formula; space group; method; remark; highest phonon wavenumber at q = 0 (without LO–TO splitting) [1/cm]
Cs2AlF5; P4/mmm, no. 123; r2SCAN meta-GGA; without LO-TO splitting; 625
ScZn3GaSe6; R3m; r2SCAN+D3(BJ); without LO-TO splitting; 302
TiNiGe; Pnma, no. 62; r2SCAN meta-GGA; without LO-TO splitting; 313
NbNiIrPt; Pmmm, no. 47; HISS; without LO-TO splitting; 210